DFT results

crystal  symmetry  case  functional  remark  result
YLuAu2In4  Amm2  -  MACE-MPA-0 (machine-learned potential)  -  lowest optical phonon at the zone centre (negative if imaginary) 39.79 cm⁻¹
Re3Si  Fm-3m  on the lattice of Ti3Si  r2SCAN meta-GGA  -  density of states within about 0.2 eV of the Fermi level 0.835 states/eV per atom
LiCu2F4  Fd-3m  -  WC  -  density of states within about 0.4 eV of the Fermi level 0.821 states/eV per atom; spin polarisation near the Fermi level -87.91 %; largest spin moment on one atom 0.426 μB
MgSnF6  P312  -  WC  -  electron effective mass 0.62 m_e
Hf4CrN4  I4/m  on the lattice of Hf4TiN4  r2SCAN meta-GGA  -  magnetic moment 0.17 μB/atom
Y3Ru2In  P4/mmm  +1% uniaxial strain along [100]  DFT (PBEsol)  -  calculated band gap 0.00 eV
Ba5SrLa2In8  I4/mmm  -  WC  doubtful: it includes the strain energy of another functional's geometry  formation energy -0.51 eV/atom
V2Cr3  I4/mmm  -  MS-B86bl  -  density of states within about 0.2 eV of the Fermi level 0.654 states/eV per atom